Simulation summary

We ran r2SCAN+rVV10 on Hf$_{0.5}$Zr$_{0.5}$O$_2$ in the antipolar Pbca structure, dual-substituted on the cation sublattice with 3.12% Sc and 3.12% P (no applied stress, one SQS realization with cell contents Hf$_{15}$Zr$_{15}$ScPO$_{64}$) (remark: not checked against measurements) and found that its pseudocubic short-axis length is 5.009 Å, its intermediate edge length of the pseudocubic cell is 5.080 Å and its largest of the three pseudocubic cell lengths is 5.251 Å.
We ran GGA-PBEsol on antipolar orthorhombic (Pbca) HfO$_2$ doped with 12.5 cat.% Gd, charge-compensated by oxygen vacancies on 3.12% of the O sites (on a (111) polar-phase template at -2% epitaxial strain, in its own energetically favored orientation, one Hf$_{28}$Gd$_4$O$_{62}$ quasirandom configuration) (remark: not checked against measurements) and found that its pseudocubic short-axis length is 5.045 Å, its intermediate edge length of the pseudocubic cell is 5.090 Å and its largest of the three pseudocubic cell lengths is 5.185 Å.
We ran r2SCAN+rVV10 on antipolar Pbca-Hf$_{0.5}$Zr$_{0.5}$O$_2$ with 12.5% of the host cations replaced by titanium (on a (001) polar-phase template at +2% epitaxial strain, in its own energetically favored orientation, one Hf$_{14}$Zr$_{14}$Ti$_4$O$_{64}$ quasirandom configuration) (remark: not checked against measurements) and found that its pseudocubic short-axis length is 4.891 Å, its intermediate edge length of the pseudocubic cell is 5.096 Å and its largest of the three pseudocubic cell lengths is 5.340 Å.
When polar o-HfO$_2$ co-doped on the cation sublattice with La (6.25%) and Nb (6.25%) (on a (001) polar-phase template at +2% epitaxial strain, in its own energetically favored orientation, one Hf$_{28}$La$_2$Nb$_2$O$_{64}$ quasirandom configuration) is calculated with DFT-LDA (remark: not checked against measurements), the pseudocubic short-axis length is 4.949 Å, the intermediate edge length of the pseudocubic cell is 5.118 Å and the largest of the three pseudocubic cell lengths is 5.307 Å.
When monoclinic HfO$_2$ (P21/c) with Ca on 3.12% of its metal sites, 1.56% of its O sites vacant as charge compensation and an extra 3.12% vacant without it (no applied stress, one SQS realization with cell contents Hf$_{31}$CaO$_{61}$) is calculated with r²SCAN (remark: not checked against measurements; a structure wasn't relaxed in its final electronic state), the pseudocubic short-axis length is 5.115 Å, the intermediate edge length of the pseudocubic cell is 5.178 Å and the largest of the three pseudocubic cell lengths is 5.295 Å.
We ran DFT-LDA on polar orthorhombic (Pca21) Hf0.5Zr0.5O2 with Lu on 6.25% of the cation sites and compensating vacancies on 1.56% of the O sites (clamped to the polar phase's (001) plane at 0% biaxial strain, in its own lowest orientation, one quasi-random Hf15Zr15Lu2O63 cell) (remark: not checked against measurements) and found that its pseudocubic short-axis length is 5.007 Å, its intermediate edge length of the pseudocubic cell is 5.037 Å and its largest of the three pseudocubic cell lengths is 5.201 Å.
When antipolar orthorhombic (Pbca) Hf$_{0.5}$Zr$_{0.5}$O$_2$ doped with 3.12 cat.% Sr, charge-compensated by oxygen vacancies on 1.56% of the O sites (on a (001) polar-phase template at -2% epitaxial strain, in its own energetically favored orientation, one Zr$_{16}$Hf$_{15}$SrO$_{63}$ quasirandom configuration) is calculated with DFT-LDA (remark: not checked against measurements), the pseudocubic short-axis length is 4.903 Å, the intermediate edge length of the pseudocubic cell is 5.103 Å and the largest of the three pseudocubic cell lengths is 5.215 Å.
When Mg-doped t-HfO$_2$ (P42/nmc) with 3.12% cation substitution, 1.56% charge-compensating and 1.56% uncompensated O vacancies per O site (no applied stress, one SQS realization with cell contents Hf$_{31}$MgO$_{62}$) is calculated with r²SCAN (remark: not checked against measurements; the tetragonal cell is distorted, and is tetragonal only on average; the atoms moved further after the cell was relaxed, which leaves some stress), the pseudocubic short-axis length is 5.060 Å, the intermediate edge length of the pseudocubic cell is 5.060 Å and the largest of the three pseudocubic cell lengths is 5.180 Å.
When the non-polar Pbcn phase of HfO$_2$ with 3.12% of the cations replaced by La and 3.12% by P (no applied stress, one SQS realization with cell contents Hf$_{30}$LaPO$_{64}$) is calculated with GGA-PBEsol (remark: not checked against measurements), the pseudocubic short-axis length is 4.944 Å, the intermediate edge length of the pseudocubic cell is 5.198 Å and the largest of the three pseudocubic cell lengths is 5.702 Å.
When co-substituted orthorhombic HfO$_2$ (space group Pbcn, No. 60) with 12.5% Gd occupancy of the cation sites and 6.25% F occupancy of the anion sites (no applied stress, one SQS realization with cell contents Hf$_{28}$Gd$_4$O$_{60}$F$_4$) is calculated with GGA-PBEsol (remark: not checked against measurements), the pseudocubic short-axis length is 5.018 Å, the intermediate edge length of the pseudocubic cell is 5.192 Å and the largest of the three pseudocubic cell lengths is 5.587 Å.
When monoclinic (P21/c) Hf$_{0.5}$Zr$_{0.5}$O$_2$ with Sc on 3.12% of cation sites and H on 1.56% of anion sites (no applied stress, one SQS realization with cell contents Zr$_{16}$Hf$_{15}$ScO$_{63}$H) is calculated with DFT-LDA (remark: not checked against measurements), the pseudocubic short-axis length is 5.070 Å, the intermediate edge length of the pseudocubic cell is 5.155 Å and the largest of the three pseudocubic cell lengths is 5.229 Å.
We ran DFT-LDA on Pca2₁ HfO$_2$ with 12.5% Ti on the cation sites (on a (001) polar-phase template at 0% epitaxial strain, in its own energetically favored orientation, one Hf$_{28}$Ti$_4$O$_{64}$ quasirandom configuration) (remark: not checked against measurements) and found that its pseudocubic short-axis length is 4.937 Å, its intermediate edge length of the pseudocubic cell is 4.968 Å and its largest of the three pseudocubic cell lengths is 5.156 Å.
When tetragonal (P42/nmc) HfO2 with Ga on 9.38% of the cation sites and V on 9.38% of the cation sites (stress-free, one quasi-random Hf26Ga3V3O64 cell) is calculated with HSE (remark: not checked against measurements; the tetragonal cell is distorted, and is tetragonal only on average), the pseudocubic short-axis length is 5.017 Å, the intermediate edge length of the pseudocubic cell is 5.053 Å and the largest of the three pseudocubic cell lengths is 5.291 Å.
We ran r2SCAN+rVV10 on tetragonal (P42/nmc) HfO2 with S on 3.12% of the anion sites (stress-free, Hf32O62S2 cell) (remark: not checked against measurements; the tetragonal cell is distorted, and is tetragonal only on average) and found that its pseudocubic short-axis length is 5.107 Å, its intermediate edge length of the pseudocubic cell is 5.114 Å and its largest of the three pseudocubic cell lengths is 5.200 Å.
When antipolar orthorhombic (Pbca) Hf0.5Zr0.5O2 with Mg on 6.25% of the cation sites and compensating vacancies on 3.12% of the O sites (clamped to the polar phase's (001) plane at 0% biaxial strain, in its own lowest orientation, one quasi-random Hf15Zr15Mg2O62 cell) is calculated with r²SCAN (remark: not checked against measurements), the pseudocubic short-axis length is 5.056 Å, the intermediate edge length of the pseudocubic cell is 5.086 Å and the largest of the three pseudocubic cell lengths is 5.236 Å.
We ran r2SCAN+rVV10 on antipolar orthorhombic (Pbca) ZrO$_2$ doped with 12.5 cat.% Ga, charge-compensated by oxygen vacancies on 3.12% of the O sites (on a (001) polar-phase template at -2% epitaxial strain, in its own energetically favored orientation, one Zr$_{28}$Ga$_4$O$_{62}$ quasirandom configuration) (remark: not checked against measurements) and found that its pseudocubic short-axis length is 4.942 Å, its intermediate edge length of the pseudocubic cell is 5.157 Å and its largest of the three pseudocubic cell lengths is 5.211 Å.